PBE predicts that Co4Ni3Cu5 [Pmm2] has a volume of 11.3 Å³/atom.
r2SCAN predicts that Al2InB3Sb5As [P1] has a volume of 23.5 Å³/atom.